Calculated properties

Crystal, Case, Theory, Remark, Result
the reaction HCOOH* → HCO* + OH* on Rh(111) precovered with 1.3 (Cp) per nm², 1.57 nm² cell, optB88-vdW//rev-vdW-DF2, not checked against measurements, reaction energy for separately adsorbed reactants and products -0.16 eV
the reaction Al(N(CH3)2)Cl2* → Al(N(CH3)2)Cl* + Cl* on Al-terminated Ni2Al3(10-11), -, r²SCAN+rVV10//rev-vdW-DF2, this method puts whole depositions too far uphill, reaction energy for separately adsorbed reactants and products -0.01 eV
SiH₂F₂_ads → SiH₂F_ads + F_ads on silicon-terminated Mo₅Si₃(110), -, r²SCAN+rVV10//rev-vdW-DF2, not checked against measurements, reaction energy for separately adsorbed reactants and products 0.09 eV
non-crystalline SiOₓ of composition x = 1.5 (Si₄₄O₆₆ cell), "reaction Si-Si + HCl → Si-Cl + H-Si of one molecule with one Si-Si bond, at one 2.37 Å bond picked as typical, with the attacked Si bonded to 3 O and 1 Si, and the leaving Si to 2 O and 2 Si at angles of 99°, 109° and 117° to the bond", PBE0-D3(BJ) on r²SCAN+rVV10 geometries, the same calculation in r2SCAN+rVV10 missed its lab check on reaction energies; the glass is a bond-switching model, "net reaction energy E_rxn (reference: molecule in vacuum and empty glass matrix, negative values favorable) -0.48 eV"
otherwise clean InP(110), "reaction C2H5* + H* → C2H6(g) (recombinative desorption) at two top atoms that face each other across a trough (In-C2H5 and P-H), 1.47 nm² cell", RPBE//r²SCAN+rVV10, not checked against measurements, "overall reaction energy, products separated -0.96 eV; ΔEr to the adsorbed product state, prior to desorption -0.79 eV; energy of desorption of the gaseous product -0.17 eV"
the reaction AlH2(CH3)* → AlH2* + CH3* on Al-terminated D023-ZrAl3(110), -, optB88-vdW//rev-vdW-DF2, this method puts whole depositions too far uphill, reaction energy for separately adsorbed reactants and products 0.56 eV
the reaction Al(CH3CH(CH2)CH3)Cl2* → AlCl2* + CH3CH(CH2)CH3* on Al/Ru-terminated RuAl(110), -, optB88-vdW//rev-vdW-DF2, this method puts whole depositions too far uphill, reaction energy for separately adsorbed reactants and products 0.28 eV
MgSiO₃ glass, "reaction Mg-O + HCl → Mg-Cl + H-O of one molecule with one Mg-O bond, mean over 3 typical bonds", r²SCAN on r²SCAN+rVV10 geometries, the same calculation in r2SCAN+rVV10 missed its lab check on reaction energies; a learned potential made the glass; the search is unsure in glasses with a metal; many such bonds gave no path; includes a settling of the glass itself; at some sites it includes a lasting rearrangement of the glass; at some sites it includes a settling of the glass itself, "net reaction energy E_rxn (reference: molecule in vacuum and empty glass matrix, negative values favorable) 0.55 eV"
elementary step CH₃OH* → CH₃* + OH* on the Ru(101̄5) surface precovered by acetylacetonate (1.8 per nm²), "1.69 nm² cell, acac: acetylacetonate", r²SCAN+rVV10//rev-vdW-DF2, not checked against measurements, reaction energy for separately adsorbed reactants and products -1.13 eV
reaction Ta((CH3)3CN)(N(CH3)2)2(NH2)* → Ta((CH3)3CN)(N(CH3)2)2* + NH2* on N-terminated ε-TaN(10-11), -, r²SCAN+rVV10//rev-vdW-DF2, this method puts whole depositions too far uphill, reaction energy for separately adsorbed reactants and products -1.17 eV
cyclo[C(CHCH)CCCHCH]* → CHCHCCHCHCC* on Al-terminated NiAl(100), -, RPBE//rev-vdW-DF2, not checked against measurements, reaction energy for separately adsorbed reactants and products 0.67 eV
reaction Al(CH3CH(CH2)CH3)2(dmap)* → Al(CH3CH(CH2)CH3)(dmap)* + CH3CH(CH2)CH3* on Al/Cu-terminated θ-CuAl2(101), dmap: 1-dimethylamino-2-propoxide, RPBE//rev-vdW-DF2, this method puts whole depositions too far uphill, reaction energy for separately adsorbed reactants and products -0.50 eV
CCO* → CO* + C* on Ir(100), -, r²SCAN+rVV10//rev-vdW-DF2, not checked against measurements, reaction energy for separately adsorbed reactants and products -1.12 eV
the reaction CH3CH(CH3)NC(CH2)NCH(CH3)CH3* → CH3CH(CH3)NC(CH2)NC(CH3)CH3* + H* on Al/Cu-terminated η2-CuAl(001) (axes b < c < a), -, r²SCAN+rVV10//rev-vdW-DF2, not checked against measurements, reaction energy for separately adsorbed reactants and products 0.84 eV
(101) face of α-cristobalite (SiO₂) bearing 4.9 single silanols (≡Si–OH) per square nanometre, "reaction O-AlMe(OiPr)* + H2O → O-AlMe(OH)* + iPrOH (co-reactant's ligand exchange; following O-H* + AlMe2(OiPr) → O-AlMe(OiPr)* + CH4; the grafted Al is bonded to one O and one OH of the surface), 1.63 nm² cell", RPBE//r²SCAN+rVV10, not checked against measurements, "reaction energy after byproduct desorption, relative to the separated reactants 0.13 eV; reaction energy at the best site found, after byproduct desorption and relative to the separated reactants -0.20 eV; energy change on going from infinitely separated reactants to surface-bound products, before any desorb -0.50 eV; volatile by-product desorption energy 0.63 eV"
otherwise H-terminated Si(110), "reaction I* + H* → HI(g) (recombinative desorption) at two top atoms that face each other across a trough (Ge-I and Ge-H), 1.25 nm² cell", RPBE//r²SCAN+rVV10, not checked against measurements, "overall reaction energy, products separated 2.00 eV"
the reaction Ti(CH3)(NH2)Cp2* → Ti(NH2)Cp2* + CH3* on N/Ti-terminated TiN(100), -, r²SCAN+rVV10//rev-vdW-DF2, this method puts whole depositions too far uphill, reaction energy for separately adsorbed reactants and products -0.80 eV
"amorphous Si₂N₂O with NH₂, OH and NH surface densities of 1.7, 3.4 and 3.4 nm⁻², respectively", "etch step (*N)(*O)2Si(OH) + H2O(g) + H2O(g) → (*N)(*O)Si(OH)2 + *OH + H2O(g) (H2O breaking the Si-O back bond, with a second H2O as the proton's relay), at the Si that starts bonded to O at 1.62, O at 1.63, O at 1.63 and N at 1.71 Å, whose 1.63 Å bond breaks, 1.18 nm² cell", rev-vdW-DF2//r²SCAN+rVV10, "not checked against measurements; its edge-sharing tetrahedra may be unusually reactive; one patch of a glass that a learned potential made; one site of one small amorphous model; the surface is metastable, as it has a lower form", reaction energy ΔEr (free reactants → free products) 0.09 eV; final-state energy relative to the separated reactants (products still adsorbed) -0.94 eV
silicon (001)-2x1 passivated with hydrogen except at the sites involved, "reaction Ga(CH3)2* + H* → GaCH3* + CH4(g) (elimination from an adsorbed fragment; the group's CH3 leaves with the other site's H, and its Ga atom bonds to that site) at the two atoms of one dimer (Si-Ga(CH3)2 and Si-H), 2.36 nm² cell", rev-vdW-DF2//r²SCAN+rVV10, not checked against measurements, energy of the separated products relative to the initial state 0.82 eV; surface reaction energy before desorption of the gaseous product 0.68 eV; volatile by-product desorption energy 0.15 eV
CH₃C(CH)OH* dissociation to CH₃C(CH)O* + H* on the CoSi₂(110) surface exposing both Co and Si, -, rev-vdW-DF2, not checked against measurements, reaction energy for separately adsorbed reactants and products -0.67 eV
the reaction Si2H6* → SiH3SiH2* + H* on Mo(321) precovered with 6.3 I per nm², 1.11 nm² cell, optB88-vdW//rev-vdW-DF2, "not checked against measurements; the layer rearranges into a higher form than its reference, and a lower one may exist; an adsorbate has partly split; an adsorbed state may be short-lived; it may split as it lands", reaction energy for separately adsorbed reactants and products -0.81 eV
LaAlO₃ glass, "reaction La-O + HCl → La-Cl + H-O of one molecule with one La-O bond, at one 2.43 Å bond picked as typical, with the attacked La bonded to 8 O, and the leaving O to 4 La at angles of 103°, 105° and 110° to the bond", PBE0-D3(BJ) on r²SCAN+rVV10 geometries, the same calculation in r2SCAN+rVV10 missed its lab check on reaction energies; a learned potential made the glass; other bonds change too; the search is unsure in glasses with a metal; the molecule falls apart with no barrier; the attacked bond doesn't fully break; includes a lasting rearrangement of the glass, "net reaction energy E_rxn (reference: molecule in vacuum and empty glass matrix, negative values favorable) -0.53 eV"
SiH₂F* → SiHF* + H* on the Ni/Si-terminated NiSi(010) surface (lattice parameters b < a < c), -, rev-vdW-DF2, not checked against measurements; a bond is so stretched that an adsorbate may be little more than its pieces, reaction energy for separately adsorbed reactants and products -0.54 eV
the reaction CH3CH2CH2C* → CH3CH2CHC* + H* on Si-terminated HfSi(210) (axes b < c < a), -, rev-vdW-DF2, not checked against measurements, reaction energy for separately adsorbed reactants and products 0.15 eV
the reaction Sc(acac)2* → Sc(CH3C(O)CHC(CH2)O)(acac)* + H* on Sc/Si-terminated ScSi(010) (axes c < a < b), acac: acetylacetonate, rev-vdW-DF2, this method puts whole depositions too far uphill, reaction energy for separately adsorbed reactants and products -0.40 eV
(0001) face of beta-Si₃N₄ bearing 6.0 fluorine atoms and 6.0 NH groups per square nanometer, "etch step (*N)2(*NH)SiF + CH3F(g) → (*N)2SiF2 + *NH(CH3) (CH3F breaking the Si-N back bond (to *NH)), 1.50 nm² cell", r²SCAN+rVV10, not checked against measurements; the path runs on past a lower adduct, energy of the product state with respect to the non-interacting reactants 1.95 eV
reaction Zr(MeCp)2(CH3)* → Zr(MeCp)2* + CH3* on Si-terminated ZrSi2(021) (axes c < a < b), -, RPBE//rev-vdW-DF2, this method puts whole depositions too far uphill, reaction energy for separately adsorbed reactants and products -1.24 eV
LiF (100) surface, "ligand transfer F* + SiH4 → H* + SiH3F, which hands H to a top Li atom (originally bonded to 5 F), 1.18 nm² cell", RPBE//r²SCAN+rVV10, not checked against measurements; the product has a lower form, reaction energy ΔE = E(separated products) − E(separated reactants) 2.94 eV
"Si₃H₈* → SiH₃SiHSiH₃* + H* on Br-precovered, Si-terminated NbSi₂(101̄2) (6.5 Br/nm²)", 1.53 nm² cell, optB88-vdW//rev-vdW-DF2, "not checked against measurements; the surface itself rearranges; an adsorbed state may be short-lived; the layer rearranges into a higher form than its reference, and a lower one may exist", reaction energy for separately adsorbed reactants and products 0.29 eV
surface reaction N₂H₄* + CH₃O* ⟶ CH₃OH* + NH₂NH* on the Hf/N-terminated HfN(100) slab, -, rev-vdW-DF2, not checked against measurements, reaction energy for separately adsorbed reactants and products 0.67 eV
"wurtzite-phase ZnO(101̄0) carrying 3.0 terminal OH/nm², 3.0 bridging OH/nm² and 3.0 H₂O/nm²", "reaction O-H* + AlCl3 → O-AlCl2* + HCl (first ligand exchange), 1.34 nm² cell", rev-vdW-DF2//r²SCAN+rVV10, not checked against measurements, "E(separated products, best site found) − E(separated reactants) -1.61 eV"
dissociation of adsorbed CH₂CHCH₂ into adsorbed CH₂CHCH and H on Al/Ir-terminated IrAl(110) with 3.9 preadsorbed Al atoms per nm², 1.02 nm² cell, RPBE//rev-vdW-DF2, not checked against measurements, reaction energy for separately adsorbed reactants and products -0.21 eV